In2Nb3Mo3O12 [Pmm2] by r2SCAN meta-GGA → bulk modulus 83 GPa
Ti15Sn4WO40 [P1, No. 1] by r²SCANh → calculated band gap with spin-orbit coupling 1.06 eV, energy above competing phases 41 meV/atom
(0001) Cu2Te surface [P-3m1, No. 164] by DFT-LDA → work function 4.2 eV
(10-14) Al2V4O9 surface [P-3c1, No. 165] by r2SCAN meta-GGA → surface energy 1.7 J/m²
(10-14) ScTaC2 surface [R-3m, No. 166] by r2SCAN meta-GGA (remark: on (10−14), C next to Sc, H to C) → energy of CH4's fragments side by side in r2SCAN 1.01 eV
NiIn3V4O16 [P-1, No. 2] by r²SCAN+U → shear modulus 47 GPa, Young's modulus 119 GPa
PbS [C2/c, No. 15] by HSE06 hybrid DFT → calculated least direct gap 1.79 eV [experiment: PbS (rocksalt, Fm-3m): smallest direct gap = 0.41 eV (300 K)]
NaAg16Hg6RuSi8O32 [C2, No. 5] by HSE06 hybrid DFT → calculated least direct gap 1.49 eV
MnMoO4 [Cmcm] by r²SCAN+U → energy of formation -2.0 eV per atom [experiment: MnMoO4 (C2/m): formation enthalpy = -284.8 kcal/mol (298 K, solution calorimetry)]
Ni2GaGe [P2_1, No. 4] by r2SCAN meta-GGA → volume 12 Å³ per atom
CuHgTeI [Pna2_1, No. 33] by r²SCAN+rVV10 → density 7.03 g/cm³, energy above competing phases 35 meV/atom, cohesive energy 2.39 eV/atom
Mg5InAl9Te20 [I-4, No. 82] by an optimally tuned hybrid with spin-orbit coupling → calculated band gap 3.0 eV
CsGdF4 [P21/m] by r2SCAN meta-GGA → elongation of the equilibrium shape 1.11, flatness of the equilibrium shape 1.44, share of the equilibrium shape on its main form of face 29 %, formation energy of a 5 nm particle -3.862 eV per atom, sphericity of the equilibrium shape 0.90
NaCo2ThN2 [P4_2/nnm, No. 134] by r2SCAN meta-GGA → volume 15 Å³ per atom
Pt4Ga3Ge4 [R-3m, No. 166] by r2SCAN meta-GGA → energy of formation -0.5 eV per atom
V3(BO3)2 [R-3, No. 148] by HSE06 hybrid DFT → calculated least direct gap 3.96 eV, density 4.26 g/cm³, energy above competing phases 11 meV/atom
(2 1 1) YWB4 surface [Pbam, No. 55] by band alignment in G0W0 (on r²SCAN's bands) (remark: about 0.6 eV less on a face of like energy) → ionisation energy by G0W0 at the most stable face 4.73 eV, electron affinity by G0W0 4.34 eV
(1 0 1) MnPdGe surface [Ima2, No. 46], slab: large by RPBE → adsorption energy of O by RPBE 0.17 eV
GeSbTe [Imm2, No. 44] by r²SCAN+rVV10 → density 6.25 g/cm³, cohesive energy 3.10 eV/atom
CaNi8Al10 [P4/mmm, No. 123], no spin by r2SCAN meta-GGA → energy of formation -0.5 eV per atom
GaTeI [Pnma], (010) surface by r²SCAN+rVV10 → ionization potential 6.0 eV
(0001) Ti5Al3N3 surface [P3m1, No. 156] by r²SCAN+rVV10 → surface energy 1.2 J/m²
In4(P2O7)3 [C2] by r2SCAN meta-GGA → density 3.84 g/cm³, energy above competing phases 28 meV/atom, cohesive energy 5.12 eV/atom
WMoO6 [P2_1/m, No. 11] by r²SCAN+rVV10 → volume 13 Å³ per atom
Cs3BAs2 [C2/c], (11-1) surface by r²SCAN+rVV10 → surface energy 0.2 J/m²
Sr23CuW7ReO48 [P1, No. 1] by r²SCANh → energy of formation -2.9 eV per atom
NbMn2Co4Sn4 [P4/mmm, No. 123] by r2SCAN meta-GGA → volume 19 Å³ per atom
SrAl3Si [P4/nmm, No. 129] by DFT (PBEsol) → bulk modulus 59 GPa
Ru3Pt [P-6m2, No. 187] by r2SCAN meta-GGA → density 14.81 g/cm³, energy above competing phases 22 meV/atom, cohesive energy 6.14 eV/atom, states at Fermi level 0.76 per eV per atom
(0 1 0) LiV3Cu3 surface [Cmmm, No. 65] by RPBE → adsorption energy of whole CO2 in RPBE -0.46 eV
Ti22Ta2O49 [Pm] by r²SCAN+U (remark: the crystal is unstable) → energy to give off O2 2.12 eV per molecule
YPt3Cu6Au3 [Imm2, No. 44] by DFT-LDA → net moment 0.0 μB per atom